DFT results

Nb3Cu intermetallic (Pm-3n) / HSE06 hybrid DFT / electronic DOS in a window of about ±0.4 eV centered on the Fermi energy: 0.971 states/eV per atom
Mg2Sc3Ni3 intermetallic (P63/mcm), Co_{Ni} defect, 1 in 12 / DFT (PBEsol) / electronic DOS in a window of about ±0.4 eV centered on the Fermi energy: 0.803 states/eV per atom
IrCo5Ni intermetallic (I4mm) / r2SCAN meta-GGA / electronic DOS in a window of about ±0.4 eV centered on the Fermi energy: 0.927 states/eV per atom / spin polarisation near the Fermi level: -53.23 % / maximum spin magnetic moment on a single atom: 2.003 Bohr magnetons
Y8P3Te4Se (R-3m), Lu_{Y} defect (next to 3 P and 3 Te), 1 in 16 / DFT (PBEsol) / electronic DOS in a window of about ±0.4 eV centered on the Fermi energy: 0.361 states/eV per atom
La6Sb5Se (C2/m) / DFT (PBEsol) (remark: doubtful) / electronic DOS in a window of about ±0.4 eV centered on the Fermi energy: 0.261 states/eV per atom
BaCuZnAl intermetallic (R3m), Cd_{Al} defect, 1 in 8 / DFT (PBEsol) / electronic DOS in a window of about ±0.4 eV centered on the Fermi energy: 0.555 states/eV per atom
Mg2Pd3Cu3 (Pmmm) / DFT-LDA / electronic DOS in a window of about ±0.4 eV centered on the Fermi energy: 0.255 states/eV per atom
MnFeAl (P4/nmm) / r2SCAN meta-GGA (remark: doubtful: it relaxed to a cell whose proportions differ from the given one's by over 8%) / electronic DOS in a window of about ±0.4 eV centered on the Fermi energy: 0.677 states/eV per atom / spin polarisation near the Fermi level: 5.65 % / maximum spin magnetic moment on a single atom: 2.597 Bohr magnetons
iridium germanide IrGe4 (P3121) / optB88-vdW / electronic DOS in a window of about ±0.4 eV centered on the Fermi energy: 0.247 states/eV per atom
Nb4CoRu3Al2 intermetallic (C2) / DFT (PBEsol) / electronic DOS in a window of about ±0.4 eV centered on the Fermi energy: 0.895 states/eV per atom / Γ-point frequency of the computational cell's topmost phonon branch: 399.3 cm-1
BaRuV2O8 (P-3m1), Ta substituting for V, 1 in 6 / rMS-RPBEl / electronic DOS in a window of about ±0.4 eV centered on the Fermi energy: 0.211 states/eV per atom / spin polarisation near the Fermi level: -90.41 % / total spin moment per cell: 6 Bohr magnetons / maximum spin magnetic moment on a single atom: 1.391 Bohr magnetons
palladium nickel germanide PdNiGe (P4/nmm) / HISS / electronic DOS in a window of about ±0.4 eV centered on the Fermi energy: 0.127 states/eV per atom